Simulation summary

We ran PBEsol on F substituting for O in ceria (CeO2) (Fm-3m) (1 in 16) and found that its net spin moment of the cell is 0.999 μB and its largest spin moment on one atom is 0.135 μB.

When substitutional bismuth on the tungsten site in a sheet of WTe2 (14.3% Bi-doped, at an in-plane biaxial strain of -0.75%) is calculated with WC (remark: doubtful), the net spin moment of the cell is 0.131 μB and the largest spin moment on one atom is 0.007 μB.

We ran LDA on substitutional sulfur on the chlorine site in matlockite (PbFCl) (P4/nmm, #129) (1 of 8 replaced) and found that its net spin moment of the cell is 1 μB and its largest spin moment on one atom is 0.843 μB.

We ran PBE on Ni substituting for Al in BaAl2TiO6 (R-3) (1 in 8) and found that its net spin moment of the cell is 0.999 μB and its largest spin moment on one atom is 0.734 μB.

We ran LDA on substitutional zinc on the indium site in InTe (P63/mmc, #194) (1 of 16 replaced) (remark: doubtful) and found that its net spin moment of the cell is 0.267 μB and its largest spin moment on one atom is 0.020 μB.

We ran PBE on a neutral tin vacancy in zincblende SnC (32-site supercell) (remark: doubtful: the moment doesn't fit the electron count, so bands are partly filled on this k-mesh) and found that its net spin moment of the cell is 2.887 μB and its largest spin moment on one atom is 0.317 μB.

We ran HSE06 on Cd substituting for Al in zinc-blende AlAs (F-43m) (1 in 27) (remark: doubtful) and found that its net spin moment of the cell is 1 μB.

We ran PBEsol on substitutional aluminum on the germanium site (4-fold site) in Ge2SiN4 (R3m, #160) (1 of 8 replaced) (remark: doubtful: the moment doesn't fit the electron count, so bands are partly filled on this k-mesh) and found that its net spin moment of the cell is 0.861 μB and its largest spin moment on one atom is 0.076 μB.